Simulation summary

| Compound | Symmetry | System | Theory | Remark | Volume change (at 36.8% shear strain) [%] |
|---|---|---|---|---|---|
| barium titanate | P4mm | tetragonal perovskite structure, in shear on (010) along [101], other stresses relaxed | DFT-r2SCAN | in r2SCAN the structure is unstable, or nearly so, even before it's strained; the structure may change to another form before the highest stress; past the peak, where the crystal may have given way | 10.6 |